{"compound": "orthorhombic CsAgH2Cl4", "space_group": "I222, no. 23", "method": "r²SCAN+rVV10 shifted to the HSE06 gap", "photon energy at which the direct absorption coefficient reaches 1 μm⁻¹ [eV]": 5.48, "theoretical blueshift of the absorption onset from the bandgap [eV]": 0.60, "photon energy at which the direct absorption coefficient reaches 10 μm⁻¹ [eV]": 6.23, "absorption coefficient at 589 nm from direct transitions [per μm]": 0.00, "limiting efficiency of a 0.5-micrometre-thick solar cell based on the direct absorption spectrum [%]": 0.0}
{"compound": "tetragonal LuMn2Si2", "space_group": "I4/mmm, no. 139", "method": "r²SCAN", "Vzz at the Lu nucleus [×10²¹ V/m²]": -9.62, "asymmetry parameter of the electric field gradient at Lu": 0.00, "modulus of the lutetium nuclear quadrupole coupling e²Qq/h [MHz]": 811, "max. NQR freq. (Lu) [MHz]": 174, "Vzz at the Mn nucleus [×10²¹ V/m²]": 1.30, "asymmetry parameter of the electric field gradient at Mn": 0.00}
{"compound": "orthorhombic Zn2InTaN4", "space_group": "Pmn21, no. 31", "method": "r²SCAN+SOC", "spin splitting of the valence band [meV]": 0.00, "spin splitting of the conduction band [meV]": 0.00}
{"compound": "rhombohedral V3Cr3Si2", "space_group": "R32, no. 155", "method": "r²SCAN", "spectral reflectance R(λ) at 450 nm [%]": 62, "spectral reflectance R(λ) at 550 nm [%]": 61, "spectral reflectance R(λ) at 633 nm [%]": 64, "spectral reflectance R(λ) at 650 nm [%]": 64}